Simulation summary

According to r2SCAN meta-GGA, orthorhombic KIn(TeO3)2 (No. 62) has a VB1–VB2 splitting of 0.06 eV.
At the r2SCAN+rVV10 level, TlPt2S3 (R-3m) shows a VB1–VB2 splitting of 0.23 eV.
At the r2SCAN meta-GGA level, rhombohedral cesium gold fluoride (CsAuF6) (No. 148) shows a VB1–VB2 splitting of 0.00 eV.
At the r2SCAN meta-GGA level, orthorhombic Zn2Te3O7(TeO3) (No. 62) shows a VB1–VB2 splitting of 0.00 eV.
At the r2SCAN+rVV10 level, C5H9NO (P21/c) shows a VB1–VB2 splitting of 0.00 eV.
At the r2SCAN meta-GGA level, trigonal indium hafnium tantalum oxide (InHfTaO6) (No. 163) shows a VB1–VB2 splitting of 0.00 eV.
According to r2SCAN meta-GGA, scheelite-type LuVO4 (I41/a) has a VB1–VB2 splitting of 0.00 eV.
According to r2SCAN meta-GGA, monoclinic tin iridium telluride (SnIrTe) (No. 14) has a VB1–VB2 splitting of 0.29 eV.
At the r2SCAN+rVV10 level, trigonal Ba3P2S8 (No. 164) shows a VB1–VB2 splitting of 0.23 eV.
At the r2SCAN meta-GGA level, monoclinic Mg3PdO2(BO3)2 (No. 12) shows a VB1–VB2 splitting of 0.30 eV.
At the r2SCAN meta-GGA level, orthorhombic scandium tantalum oxide (Sc3TaO7) (No. 20) shows a VB1–VB2 splitting of 0.14 eV.
According to r2SCAN+rVV10, monoclinic La3NTe3 (No. 12) has a VB1–VB2 splitting of 0.46 eV.
At the r2SCAN+rVV10 level, triclinic C24H28N4O4 (No. 2) shows a VB1–VB2 splitting of 0.46 eV.
At the r2SCAN meta-GGA level, orthorhombic cesium potassium lithium hydride (CsK2LiH4) (No. 63) shows a VB1–VB2 splitting of 0.00 eV.
According to r2SCAN+rVV10, trigonal sodium calcium scandium chloride (NaCaScCl6) (No. 163) has a VB1–VB2 splitting of 0.02 eV.
At the r2SCAN meta-GGA level, monoclinic Sr2TiO(PO4)2 (No. 9) shows a VB1–VB2 splitting of 0.00 eV.
According to r2SCAN+rVV10, tetragonal Cs3Na2I3Cl2 (No. 139) has a VB1–VB2 splitting of 0.00 eV.
At the r2SCAN+rVV10 level, KTlGeSeS2 (P-1) shows a VB1–VB2 splitting of 0.32 eV.
At the r2SCAN+rVV10 level, Rb3SmHo2Te6 (C2/m) shows a VB1–VB2 splitting of 0.00 eV.
At the r2SCAN meta-GGA level, LiLaTh2N4 (Cmcm) shows a VB1–VB2 splitting of 0.02 eV.
At the r2SCAN meta-GGA level, trigonal NaSbTeO6 (No. 163) shows a VB1–VB2 splitting of 0.00 eV.
At the r2SCAN+rVV10 level, trigonal Sn2Sb2Se5 (No. 164) shows a VB1–VB2 splitting of 0.36 eV.
According to r2SCAN meta-GGA, monoclinic Li3Sc(BO3)2 (No. 14) has a VB1–VB2 splitting of 0.00 eV.
At the r2SCAN meta-GGA level, tetragonal potassium nickel hydride (K3NiH5) (No. 127) shows a VB1–VB2 splitting of 0.00 eV.
At the r2SCAN+rVV10 level, BaTeS3 (Pnma) shows a VB1–VB2 splitting of 0.00 eV.
At the r2SCAN+rVV10 level, monoclinic potassium scandium sulfide (K3ScS3) (No. 12) shows a VB1–VB2 splitting of 0.05 eV.
According to r2SCAN+rVV10, triclinic C18H24CdN10O6 (No. 2) has a VB1–VB2 splitting of 0.06 eV.
At the r2SCAN meta-GGA level, cubic Cs2CdFe(CN)6 (No. 225) shows a VB1–VB2 splitting of 0.00 eV.
According to r2SCAN+rVV10, monoclinic CdH3SI3 (No. 6) has a VB1–VB2 splitting of 0.00 eV.
At the r2SCAN meta-GGA level, monoclinic strontium yttrium aluminum oxide (Sr6Y2Al4O15) (No. 5) shows a VB1–VB2 splitting of 0.00 eV.
According to r2SCAN meta-GGA, CdPdF4 (I4/mcm) has a VB1–VB2 splitting of 0.01 eV.
At the r2SCAN meta-GGA level, orthorhombic barium strontium germanide (Ba3SrGe2) (No. 72) shows a VB1–VB2 splitting of 0.00 eV.